Calculated properties

formula & symmetry & system & lab value & theory & remark & result \\
\hline
Na3AgLi4S4 & P-43m & - & - & SCAN & doubtful: it includes the strain energy of another functional's geometry & energy of mixing from NaLiS and AgLiS in the F-43m structure 4.316 meV/atom \\
Sb4S3Te3 & No. 8 & two-dimensional structure, number of layers: 2 & - & PBE+D3(BJ) & - & mean distance to the nearest neighbour 2.828 Å; height between the outermost atoms 16.64 Å; mean spacing of the layers 9.649 Å \\
Al3Ga5Te4Se2S2 & - & two-dimensional structure & - & HSE06+D3(BJ) & doubtful & electron affinity 3.7 eV \\
zinc-blende titanium carbide & No. 216 & (110) facet, 6.7 Å slab & TiC (Fm-3m): mean surface energy 1.19 J/m² (polycrystal) & DFT (PBEsol) & doubtful: it includes the strain energy of another functional's geometry & surface energy 2.0 J/m2 \\
CaTiO2Te & No. 156 & (11-20) facet, 7.3 Å slab & - & DFT (r2SCAN) & - & electron affinity 3.3 eV \\
HfZr5N6 & P2/m & neutral O interstitial, 24-atom cell, from the pure elements & - & DFT (PBE) & doubtful: it includes the strain energy of another functional's geometry & defect formation energy 0.3 eV \\
TiCrSe2 & No. 164 & (11-20) facet, 7.1 Å slab & - & DFT (PBE) & - & density of states at the Fermi level 0.470 states/eV per atom; spin polarisation near the Fermi level -1.98 %; largest spin moment on one atom 3.804 μB \\
Ga2PSb & - & (11-20) thin film, thickness ≈ 8 Å, Bi substituted for the outermost Sb & - & r2SCAN+D3(BJ) & - & calculated band gap 1.2 eV \\
alpha-potassium borohydride & No. 216 & (110) facet, 11.9 Å slab & - & HSE06+D3(BJ) & - & ionization energy 7.4 eV \\
B31 nickel monosilicide & - & (001) facet, 13.8 Å slab & - & SevenNet-l3i5 (machine-learned potential) & - & surface energy 1.7 J/m2 \\
Cd5HgS3Te2Se & No. 6 & - & - & Stillinger-Weber (force field) & - & transverse speed of sound in a polycrystal 2.165 km/s; elastic Debye temperature 236.2 K \\
Sc3AlN4 & No. 65 & - & - & DFT (LDA) & - & calculated gap between filled and empty levels 0.080 eV \\
Zn2CdF2Br4 & No. 139 & - & - & DFT (PBEsol) & - & hole mass (harmonic mean over directions) 0.894 m_e; shear modulus (Hill average) 15.28 GPa; Young's modulus (Hill average) 40.36 GPa; elastic constant C11 59.64 GPa; elastic constant C12 23.45 GPa; elastic constant C13 15.96 GPa \\
gamma-TiCu & No. 129 & (001) facet, 11.9 Å slab & - & DFT (PBEsol) & - & density of states within about 0.2 eV of the Fermi level 1.169 states/eV per atom \\
Pt2GeSi & P4mm & neutral Si-on-Ge antisite, 32-atom cell & - & DFT (PBEsol) & - & density of states within about 0.4 eV of the Fermi level 0.188 states/eV per atom \\
marcasite-type osmium diphosphide & No. 58 & (010) facet, 17.7 Å slab & - & DFT (PBEsol) & - & electron affinity 4.9 eV \\
SiCO4 & No. 20 & (110) facet, 13.5 Å slab & - & hybrid DFT (HSE06) & - & ionization energy 10.0 eV \\
Cu6SnGe & Pmm2 & neutral Cu vacancy (site 4 of 4), 32-atom cell, from the pure elements & - & SevenNet-l3i5 (machine-learned potential) & - & defect formation energy 0.3 eV \\
HfZr3C4 & No. 123 & neutral Zr vacancy defect (site 2 of 2), 32-site supercell & - & DFT (PBEsol) & - & density of states within about 0.4 eV of the Fermi level 0.253 states/eV per atom \\
zinc-blende indium nitride & - & (110) facet, 8.9 Å slab & bulk InN (zincblende, F-43m): band gap 0.61 eV (direct) & HSEsol & - & calculated smallest direct gap 1.103 eV \\
InGa2As3 & No. 44 & (100) facet, 4.1 Å slab & - & HSEsol & - & electron affinity 3.4 eV \\
WCu5 & P6322 & Nb substituting for W, 25% Nb & - & DFT (r2SCAN) & - & density of states within about 0.4 eV of the Fermi level 0.601 states/eV per atom \\
antifluorite sodium telluride & - & (110) facet, 12.9 Å slab & - & DFT (LDA) & - & electron affinity 3.0 eV \\
trigonal Te & P3121 & (0001) surface, 10.0 Å film & Te (P3121): work function 4.8 eV (approximate value) & DFT (LDA) & - & work function 4.6 eV \\
Ge7Sn2Si & No. 44 & - & - & DFT (PBEsol) & - & energy of formation 0.0 eV/atom \\
In2SeS & - & As substitutional on Se in a sheet, on 1 of 8 sublattice sites & - & DFT (PBEsol) & - & electron affinity 5.6 eV \\
In2PSb & No. 156 & (11-20) facet, 4.4 Å slab & - & PET-OMat-S (machine-learned potential) & - & surface energy 0.3 J/m2 \\
Na2LiAlF6 & No. 225 & - & - & DFT (PBE) & - & mean electronic relative permittivity 1.938; long-wavelength refractive index (mean over directions) 1.392; birefringence (extraordinary less ordinary index) 0.000 \\
K2TaNbO6 & No. 225 & - & - & PW91 & - & volume 13 Å³/atom \\
Au4Zn3Cd & No. 166 & - & - & DFT (PBE) & - & density of states within about 0.4 eV of the Fermi level 0.297 states/eV per atom \\
BiSbTe3 & No. 11 & two-dimensional structure, number of layers: 2 & - & DFT (LDA) & - & calculated band gap 0.4 eV \\
ScInAlN3 & No. 156 & - & - & DFT (PBE) & - & volume 11 Å³/atom \\